Computed values

With HSE06, we obtain for I substituting for Te (site 1 of 3) in Cd8SSe2Te5 in Pmm2 (1 in 10) a theoretical largest energy gap near the Fermi level of 1.122 eV and a theoretical energy separation between the highest filled and lowest empty states of 0.000 eV. Calculations on a neutral vacancy on the chromium sublattice (V(Cr)) in CrRuTa₂ in Fm-3m, no. 225 (32-atom supercell, referenced to the pure elements) with PET-OMat-S (machine-learned potential) yield a defect formation energy of 1.7 eV. With r²SCAN, we obtain for CrGaMgS₄ in Imma, no. 74 a unit cell dimension a of 7.220 Å, a cell parameter along the b axis of 7.232 Å and a c-axis length of 10.28 Å. With HSE06+D3, we obtain for a sheet of InGaTe2 in P-3m1 (3 layers) a theoretical band gap E_g of 1.4 eV. Calculations on a (1 0 1) slab of Br₄I₂Rb₂Te in I4/m, no. 87 (12.7 Å thick film) with HSE06 yield a theoretical band gap E_g of 2.6 eV. With HSE06, we obtain for a (0 1 0) slab of AlCdCuS₃ in Cm, no. 8 (3.8 Å thick film) a surface energy per unit area of 0.4 J/m^2. With HSE06, we obtain for a neutral vacancy on the oxygen sublattice (V(O)) (next to 3 Si) in O₈Si₃Zr in Cmmm, no. 65 (periodic cell with 24 atoms) a theoretical energy separation between the highest filled and lowest empty states of 2.247 eV. Calculations on a (1 0 0) slab of BaMg₂O₃ in Immm, no. 71 (3.5 Å thick film) with HSE06 yield an electron affinity χ of 1.5 eV. With HSE06, we obtain for a neutral Ni vacancy in NiSn2 in Fm-3m (24-atom cell) (remark: doubtful) a near-Fermi-level density of states (DOS, window half-width ≈ 0.4 eV) of 0.289 states/eV per atom. With MS-B86bl, we obtain for a neutral vacancy on the oxygen sublattice (V(O)) (site 1 of 2) in CLiO₂ in P2₁/c, no. 14 (32-atom supercell, referenced to the pure elements) (remark: doubtful: it includes the strain energy of another functional's geometry) a defect formation energy of 4.8 eV. Calculations on AlGa₂In₃P₆ in Cm, no. 8 with GFN1-xTB (tight binding) yield a G_VRH of 32.02 GPa, a VRH Young's modulus of 83.63 GPa, a highest zone-center phonon frequency of the computed cell of 375.2 cm⁻¹, an E_mix (ref. InGaP₂ and InAlP₂, both Cm) of -13.82 meV atom⁻¹, a VRH Poisson's ratio of 0.306 and an empirical Vickers hardness estimate of 4.835 GPa. With mBEEF, we obtain for phosphorus replacing oxygen (P(O)) (site 2 of 3) in O₄SnSr₂ in P4₂/ncm, no. 138 (1 of 16 replaced) a net μ_spin per cell of 1 μB and a maximum local spin moment of 0.360 μB. With vdW-DF-cx, we obtain for neutral antisite arsenic on the phosphorus sublattice (As(P)) in ordered InP₀.₅As₀.₂₅Sb₀.₂₅ in P-4m2, no. 115 (32-atom supercell, referenced to the pure elements) (remark: doubtful: it includes the strain energy of another functional's geometry) a defect formation energy of -0.1 eV. Calculations on a (1 0 0) slab of B₄CrW₃ in Imm2, no. 44 (7.7 Å thick film) with PBEsol yield a near-Fermi-level density of states (DOS, window half-width ≈ 0.2 eV) of 0.670 states/eV per atom. Calculations on a (1 0 0) slab of Ga₃N₂P in C2, no. 5 (10.1 Å thick film) with r²SCAN yield an electron affinity χ of 4.3 eV. Calculations on AlCo₂Cu₂Ta in Imm2, no. 44 with PET-OMat-S (machine-learned potential) yield a highest zone-center phonon frequency of the computed cell of 407.9 cm⁻¹. With r²SCAN, we obtain for a thin film exposing the (100) face of Au₂Ca₂Zn (thickness ≈ 11 Å, indices referred to the ordered cell, Y substituted for the outermost Ca) a theoretical band gap E_g of 0.0 eV. Calculations on N substituting for S (site 5 of 7) in Mg4Zn4S7Se in Pm (1 in 14) with vdW-DF3-opt2 yield a theoretical largest energy gap near the Fermi level of 2.135 eV and a theoretical energy separation between the highest filled and lowest empty states of 0.000 eV. With BLYP, we obtain for the (11-20) surface of Pb2CdSeTe2 in P3m1 (4.4 Å film) an ionization energy of 4.7 eV. With MS1, we obtain for a neutral vacancy on the silver sublattice (V(Ag)) (site 1 of 2) in Ag₃AlAu₄ in P4/mmm, no. 123 (periodic cell with 32 atoms) a near-Fermi-level density of states (DOS, window half-width ≈ 0.4 eV) of 0.283 states/eV per atom. With PET-MAD-S 1.6 (machine-learned potential), we obtain for a (1 0 1) slab of MoZr₅ in P4/mmm, no. 123 (9.5 Å thick film) a surface energy per unit area of 2.0 J/m^2. Calculations on OsHBr4Cl2 in P-1 with rev-vdW-DF2 yield a formation enthalpy of -0.4 eV/atom. With LDA, we obtain for chlorine replacing iodine (Cl(I)) in Br₂IZr in Ama2, no. 40 (1 of 8 replaced) a near-Fermi-level density of states (DOS, window half-width ≈ 0.4 eV) of 0.568 states/eV per atom. With r2SCAN+rVV10+SOC, we obtain for a neutral Ru vacancy in Sc4RuInGa2 in R-3m (32-atom cell, from the pure elements) a defect formation energy of 1.4 eV. Calculations on a neutral Li interstitial in wurtzite AlAs in P63mc (48-atom cell) with r²SCAN yield a maximum atomic displacement in the host lattice of 0.123 Å. With MS-PBEl, we obtain for neutral antisite beryllium on the niobium sublattice (Be(Nb)) in Be₁₂Nb in I4/mmm, no. 139 (periodic cell with 52 atoms) a near-Fermi-level density of states (DOS, window half-width ≈ 0.4 eV) of 0.172 states/eV per atom. Calculations on a (1 1 0) slab of CaZn in Pm-3m, no. 221 (15.3 Å thick film) with PBEsol yield a work function φ of 3.1 eV. With PET-OMat-S (machine-learned potential), we obtain for palladium replacing germanium (Pd(Ge)) in scheelite-type GeO₄Zr (1 of 4 replaced) a substitution energy of 5.3 eV. Calculations on Hf substituting for Nb (site 3 of 3) in 4H-NbSe2 in P-6m2 (1 in 12) with GFN1-xTB (tight binding) yield a near-Fermi-level density of states (DOS, window half-width ≈ 0.4 eV) of 1.031 states/eV per atom. With HSE06, we obtain for GaMg in P-1, no. 2 a near-Fermi-level density of states (DOS, window half-width ≈ 0.4 eV) of 0.267 states/eV per atom. With MS-PBEl, we obtain for ordered Ba₀.₅Ca₀.₅Pb₂ in Pnma, no. 62 a near-Fermi-level density of states (DOS, window half-width ≈ 0.4 eV) of 0.503 states/eV per atom. Calculations on β-NaS with PBEsol yield a G_VRH of 15.56 GPa, a VRH Young's modulus of 39.29 GPa, an elastic stiffness c11 of 55.32 GPa, an elastic stiffness c12 of 25.48 GPa, an elastic stiffness c13 of 10.83 GPa and an elastic stiffness c33 of 46.96 GPa.